First-principles data

Calculations on an isolated Cu adatom on the bare InAs(110) surface with r2SCAN+rVV10 yield a shortest adatom–As bond length at the saddle point of the hop with the lowest activation energy of 2.50 Å, a vertical distance above the clean surface's outermost atom at the saddle of the minimum-barrier hop of -0.46 Å, a QTAIM (Bader) charge at the saddle point of the lowest-barrier hop of 0.07 e and an absolute Hirshfeld spin moment of the adatom at the saddle point of the easiest hop of 0.18 Bohr magnetons.